Computed values

- CoSi in P2_13, B20 structure, in tension along [111], other stresses relaxed: r²SCAN energy relative to the unstrained structure at 15% tensile strain 171.0 meV atom⁻¹, energy relative to the unstrained structure at 17.5% tensile strain 217.8 meV atom⁻¹, energy relative to the unstrained structure at 20% tensile strain 266.2 meV atom⁻¹, energy relative to the unstrained structure at 22.5% tensile strain 315.3 meV atom⁻¹, energy relative to the unstrained structure at 25% tensile strain 364.3 meV atom⁻¹, energy relative to the unstrained structure at 27.5% tensile strain 412.6 meV atom⁻¹
- HfB2 in P6/mmm, AlB2-type structure, in shear on (0001) along [1-100], other stresses relaxed: r²SCAN deformation energy (21% strain in shear) 316.4 meV atom⁻¹